Task: estimate the rev-vdW-DF2 result for SiH* → H* + Si* on O-precovered Mo(110) (10.7 O/nm²) (1.12 nm² surface supercell) (remark: this method missed its lab check on clean surfaces' barriers; the layer has a lower arrangement that the search missed; the barrier may be far too high, as the path may not begin at the reactant's lowest pose; the layer rearranges into a higher form than its reference, and a lower one may exist; the saddle is mainly another motion than the bond's breaking).
Answer: activation barrier from the adsorbed reactant 0.54 eV and energy of the transition state less that on the clean surface, both relative to the gas 0.67 eV

Task: estimate the r²SCAN+rVV10//rev-vdW-DF2 result for splitting of CHCHCCH* into co-products CHCHC* and CH* on the (211) face of rhodium (remark: the same calculation in rev-vdW-DF2 missed its lab check; the slab's lower magnetic state isn't used).
Answer: activation barrier from the adsorbed reactant 0.66 eV

Task: estimate the RPBE//rev-vdW-DF2 result for the reaction Ir(hfac)(CO)* → Ir(hfac)* + CO* on Ir(211) (hfac: hexafluoroacetylacetonate) (remark: the top lies below the separated reactants or products).
Answer: activation barrier from the adsorbed reactant -0.01 eV

Q: What does RPBE//rev-vdW-DF2 give for the reaction Ru(dmbd)(CO)2* → Ru(CO)2* + dmbd* on Ru(10-15) (dmbd: 2,3-dimethylbutadiene) (remark: a bond is so stretched that an adsorbate may be little more than its pieces)?
A: The activation barrier from the adsorbed reactant is 0.39 eV.

Task: estimate the optB88-vdW//rev-vdW-DF2 result for *CH₂CHCH₂O → *CH₂CHCH₂ + *O over Cu(111) (remark: the same calculation in rev-vdW-DF2 missed its lab check).
Answer: activation barrier from the adsorbed reactant 0.74 eV

Task: estimate the RPBE//rev-vdW-DF2 result for Ta(CH₃C(CH₂)CH₃)I4(ad) → TaI₄(ad) + CH₃C(CH₂)CH₃(ad) on Al₃Ta(110) (Al-terminated) (remark: close to its periodic image, so may depend on the cell's size).
Answer: activation barrier from the adsorbed reactant 0.27 eV

Task: estimate the rev-vdW-DF2 result for the reaction Al(hfac)(CH3)2* → Al(hfac)(CH3)* + CH3* on Al-terminated θ-CuAl2(001) (hfac: hexafluoroacetylacetonate) (remark: this method missed its lab check; the barrier may be too low, as DFT didn't follow the whole path).
Answer: activation barrier from the adsorbed reactant 0.49 eV and energy of the transition state relative to the gas-phase reactant -2.01 eV

Q: What does rev-vdW-DF2 give for dissociation of adsorbed (CH₃)₃CNH into (CH₃)₃CN* and H* on Si-terminated t-MoSi₂(112) (tetragonal) (remark: this method missed its lab check)?
A: The activation barrier from the adsorbed reactant is 1.44 eV.